an adlayer of N(CH3)2 on Mo(111), 1.2 nm² cell / rev-vdW-DF2 / work function of the adsorbate-covered surface at 0.8 per nm²: 3.86 eV / average Bader charge per adsorbate at a coverage of 0.8 nm⁻²: -0.59 e / work function of the adsorbate-covered surface at 1.7 per nm²: 3.54 eV / average Bader charge per adsorbate at a coverage of 1.7 nm⁻²: -0.60 e / work function of the adsorbate-covered surface at 2.5 per nm²: 3.26 eV / average Bader charge per adsorbate at a coverage of 2.5 nm⁻²: -0.61 e
coherently strained Fe on Ir(100), 1 monolayer / r2SCAN+rVV10 / vacuum level relative to the Fermi level: 4.57 eV / shortest interfacial bond length to substrate Ir: 2.63 Å / Bader charge per atom in the first layer: 0.40 e / magnitude of the topmost atomic layer's Hirshfeld magnetic moment per atom (spin only): 3.17 μ_B / surface-layer d-band centre with respect to the Fermi level: -1.39 eV
adsorbate layer of CN on Al3Ta(110) with Al termination, 1.4 nm² cell / rev-vdW-DF2 (remark: the surface itself rearranges; at best metastable in rev-vdW-DF2; may be far too high, as forms that rebuild the surface were set aside) / work function of the adsorbate-covered surface at 9.3 per nm²: 5.54 eV
W(110) (clean surface), inhibitor layer of 1-hexyne (bound by BuCCH → C6H9* + ½ H2), 1.48 nm² cell, 0.7 molecules per nm² / r2SCAN+rVV10 / electronic work function (eWF): 4.43 eV
Cl-covered Pt(110) at a coverage of 4.6 Cl atoms/nm², starting from the clean surface, 0.87 nm² cell / rev-vdW-DF2//r2SCAN+rVV10 (remark: its electronic state is in doubt; r2SCAN+rVV10 missed its lab check on level shifts; r2SCAN+rVV10's magnetism here may be an artefact) / vacuum level relative to the Fermi level: 5.82 eV / work function shift with respect to the unmodified surface: 0.25 eV
pseudomorphic W on bare WC(0001), ending in W, 2 monolayers / r2SCAN+rVV10 / vacuum level relative to the Fermi level: 4.70 eV / shortest interfacial bond length to substrate W: 2.73 Å / Bader charge per atom in the first layer: 0.01 e / magnitude of the topmost atomic layer's Hirshfeld magnetic moment per atom (spin only): 0.00 μ_B / surface-layer d-band centre with respect to the Fermi level: 0.04 eV
one Sr adatom on unsupported graphene with a tri-vacancy, where it lands, in a periodic sheet of 69 atoms / r2SCAN+rVV10 / work function on the side with the atom: 3.06 eV
Cl-covered Cu(110) at a coverage of 11.2 Cl atoms/nm², starting from the clean surface, 0.72 nm² cell / rev-vdW-DF2//r2SCAN+rVV10 (remark: a rebuilt layer, which a real surface needn't reach; r2SCAN+rVV10 missed its lab check on level shifts) / vacuum level relative to the Fermi level: 6.11 eV / work function shift with respect to the unmodified surface: 1.38 eV
coherently strained Re on Ag(110), 1 monolayer / r2SCAN+rVV10 / vacuum level relative to the Fermi level: 4.71 eV / shortest interfacial bond length to substrate Ag: 2.78 Å / Bader charge per atom in the first layer: 0.13 e / magnitude of the topmost atomic layer's Hirshfeld magnetic moment per atom (spin only): 2.31 μ_B / surface-layer d-band centre with respect to the Fermi level: -0.55 eV
coherently strained W on Al(110), 2 monolayers / r2SCAN+rVV10 / vacuum level relative to the Fermi level: 4.37 eV / shortest interfacial bond length to substrate Al: 2.78 Å / magnitude of the topmost atomic layer's Hirshfeld magnetic moment per atom (spin only): 0.64 μ_B / surface-layer d-band centre with respect to the Fermi level: 0.07 eV
cubic AlRu (Pm-3m, no. 221), substrate-free layer, 0.78 nm thick, parallel to the (111) plane, 9 atomic layers, both faces Al-terminated / PBEsol on rescaled r2SCAN geometries (remark: this method missed its lab check on elements' work functions) / workfunction ϕ: 4.56 eV
layer of N,N'-dimethylacetamidinate adsorbed on Rh(111), 1.01 nm² cell, Me-amd: N,N'-dimethylacetamidinate / rev-vdW-DF2 / work function of the adsorbate-covered surface at 4.0 per nm²: 2.38 eV / average Bader charge per adsorbate at a coverage of 4.0 nm⁻²: -0.41 e
an adlayer of atomic C on Si/Ti-terminated Ti5Si3(0001), 1.44 nm² cell / rev-vdW-DF2 (remark: the surface itself rearranges) / work function of the adsorbate-covered surface at 4.9 per nm²: 4.67 eV / average Bader charge per adsorbate at a coverage of 4.9 nm⁻²: -2.12 e / work function of the adsorbate-covered surface at 6.3 per nm²: 4.70 eV / average Bader charge per adsorbate at a coverage of 6.3 nm⁻²: -2.15 e / work function of the adsorbate-covered surface at 10.4 per nm²: 4.78 eV / average Bader charge per adsorbate at a coverage of 10.4 nm⁻²: -2.11 e
adsorbate layer of N(CH3)2 on CoSi2(111) with Si termination, 1.12 nm² cell / rev-vdW-DF2 / work function of the adsorbate-covered surface at 0.9 per nm²: 4.46 eV / average Bader charge per adsorbate at a coverage of 0.9 nm⁻²: -0.63 e / work function of the adsorbate-covered surface at 1.8 per nm²: 3.93 eV / average Bader charge per adsorbate at a coverage of 1.8 nm⁻²: -0.65 e / work function of the adsorbate-covered surface at 2.7 per nm²: 3.50 eV / average Bader charge per adsorbate at a coverage of 2.7 nm⁻²: -0.67 e
coherently strained W on Re(0001), 1 monolayer / r2SCAN+rVV10 / vacuum level relative to the Fermi level: 5.50 eV / shortest interfacial bond length to substrate Re: 2.79 Å / Bader charge per atom in the first layer: 0.12 e / magnitude of the topmost atomic layer's Hirshfeld magnetic moment per atom (spin only): 0.00 μ_B / surface-layer d-band centre with respect to the Fermi level: 0.26 eV
tetragonal Al2Cu (I4/mcm, no. 140), free-standing [110] NW (diameter 1.48 nm), 102 atoms per repeat, as Al68Cu34 / RPBE on rescaled r2SCAN geometries (remark: this method missed its lab check on elements' work functions) / workfunction ϕ: 4.15 eV